First-principles data

The band of the O-H stretch of OH bonded to Si (2 modes per cell) at the reacting site before the step O-H* + SiH3(NiPr2) → O-SiH3* + HNiPr2 on OH-terminated α-cristobalite SiO$_2$(101) with 4.9 single Si-OH groups per nm² (1.6 nm² cell) was studied in PBEsol, where its mean bond distance of the stretching bonds equals 0.979 Å.
The band of the O-H stretch of OH bonded to Si (2 modes per cell) at the reacting site before the step O-H* + MoO2Cl2 → O-MoO2Cl* + HCl on Si(100)-(2×1), with one OH and one H on each dimer, and every OH on the same side of the row (1.2 nm² cell) was studied in PBEsol, where its mean bond distance of the stretching bonds equals 0.974 Å.